First-principles data

A film with its surfaces parallel to the (110) planes of AlCu (about 10 Å thick, with Sn for the outermost Al) was studied in LDA, where its N(E) within ~0.2 eV of E_F equals 0.301 states/eV per atom. a (100)-oriented AsCuSiZr surface [P4/nmm] (7.3 Å film) was studied in RPBE, where its N(E) within ~0.2 eV of E_F equals 0.504 states/eV per atom. a (101)-oriented As2BaCo2 surface [I4/mmm] (7.3 Å film) was studied in r2SCAN+rVV10, where its N(E) within ~0.2 eV of E_F equals 0.582 states/eV per atom and its DOS spin polarization near E_F equals -19.01 %. a (010)-oriented AuCuSn2 surface [Imm2] (10.5 Å film) was studied in PBE, where its N(E) within ~0.2 eV of E_F equals 0.515 states/eV per atom. a (0001)-oriented Co2Ni surface [P-3m1] (12.0 Å film) was studied in r2SCAN, where its N(E) within ~0.2 eV of E_F equals 1.058 states/eV per atom, its DOS spin polarization near E_F equals -73.68 % and its maximum site-projected spin moment equals 1.954 μ_B. a (010)-oriented BTi surface [Pnma] (7.6 Å film) was studied in PBEsol, where its N(E) within ~0.2 eV of E_F equals 0.625 states/eV per atom. Within r2SCAN+rVV10, a (100)-oriented SiTi surface [Cmmm] (10.8 Å film) (remark: doubtful) is found to have a N(E) within ~0.2 eV of E_F of 0.552 states/eV per atom. Within LDA, a (100)-oriented Al6CuIrMo surface [I4mm] (8.0 Å film) is found to have a N(E) within ~0.2 eV of E_F of 0.495 states/eV per atom. Within WC, a (111)-oriented fcc Pd surface (4.5 Å film) (remark: doubtful) is found to have a N(E) within ~0.2 eV of E_F of 2.276 states/eV per atom. A two-dimensional crystal of NbS4Sn [P2/m] (4 layers) was studied in r2SCAN+D3(BJ), where its N(E) within ~0.2 eV of E_F equals 0.425 states/eV per atom. Within PBE, a film with its surfaces parallel to the (0001) planes of Ag (about 12 Å thick, with Ge for the outermost Ag) is found to have a N(E) within ~0.2 eV of E_F of 0.376 states/eV per atom. The (10-10) surface of ZrTa2C3 [P-3m1] (11.0 Å film) was studied in PBE, where its N(E) within ~0.2 eV of E_F equals 0.288 states/eV per atom. The (110) surface of TiRuNiAl [P4mm] (4.3 Å film) was studied in r2SCAN, where its N(E) within ~0.2 eV of E_F equals 0.708 states/eV per atom. Within PBEsol, AuInTe2 [P3m1] is found to have a N(E) within ~0.2 eV of E_F of 0.234 states/eV per atom. a (001)-oriented B12Zr surface [Fm-3m] (3.7 Å film) was studied in r2SCAN, where its N(E) within ~0.2 eV of E_F equals 0.414 states/eV per atom. a (11-20)-oriented AsBrCu2 surface [P3m1] (8.9 Å film) was studied in RPBE, where its N(E) within ~0.2 eV of E_F equals 0.531 states/eV per atom. Within PBEsol, a film with its surfaces parallel to the (110) planes of FeV (about 10 Å thick) (remark: doubtful) is found to have a N(E) within ~0.2 eV of E_F of 1.167 states/eV per atom, a DOS spin polarization near E_F of 26.03 % and a maximum site-projected spin moment of 1.104 μ_B. The (110) surface of TaTiC2 [P4/mmm] (6.6 Å film) was studied in PBEsol, where its N(E) within ~0.2 eV of E_F equals 0.281 states/eV per atom. a (001)-oriented CoFe4 surface [C2/m] (10.3 Å film) was studied in WC (remark: doubtful), where its N(E) within ~0.2 eV of E_F equals 2.092 states/eV per atom. Within PBE, fluorite-type CoSi2 [Fm-3m] is found to have a N(E) within ~0.2 eV of E_F of 0.350 states/eV per atom and a mean carrier speed at the Fermi energy of 7.392 10⁵ m/s. PbCdTe2 [R-3m] was studied in WC, where its N(E) within ~0.2 eV of E_F equals 0.150 states/eV per atom and its mean carrier speed at the Fermi energy equals 5.151 10⁵ m/s. Within PBE, a (001)-oriented Si6Ta2W surface [C222] (13.0 Å film) is found to have a N(E) within ~0.2 eV of E_F of 0.586 states/eV per atom. Within PBEsol, B2 AuMg [Pm-3m] is found to have a N(E) within ~0.2 eV of E_F of 0.271 states/eV per atom and a mean carrier speed at the Fermi energy of 13.05 10⁵ m/s. Within PBE, LaPd2Si2 [I4/mmm] is found to have a N(E) within ~0.2 eV of E_F of 0.516 states/eV per atom. AlBMo MAB phase was studied in r2SCAN, where its N(E) within ~0.2 eV of E_F equals 0.214 states/eV per atom. Within PBE, GeNbSiTi [Cm] is found to have a N(E) within ~0.2 eV of E_F of 0.459 states/eV per atom and a mean carrier speed at the Fermi energy of 4.887 10⁵ m/s. a (010)-oriented GaV3 surface [Cmmm] (4.2 Å film) was studied in PW91, where its N(E) within ~0.2 eV of E_F equals 1.107 states/eV per atom. GaSc [Pm-3m] was studied in PBE, where its N(E) within ~0.2 eV of E_F equals 0.464 states/eV per atom and its mean carrier speed at the Fermi energy equals 4.064 10⁵ m/s. AgCuSn [I4/mmm] was studied in LDA, where its N(E) within ~0.2 eV of E_F equals 0.316 states/eV per atom. Within PBE, a (010)-oriented PdPtSi2 surface [Pmc21] (6.1 Å film) is found to have a N(E) within ~0.2 eV of E_F of 0.475 states/eV per atom. a (100)-oriented SbSn surface [P4/mmm] (9.3 Å film) was studied in LDA, where its N(E) within ~0.2 eV of E_F equals 0.557 states/eV per atom. a (0001)-oriented C40 NbSi2 surface [P6222] (4.4 Å film) was studied in revPBE, where its N(E) within ~0.2 eV of E_F equals 0.564 states/eV per atom.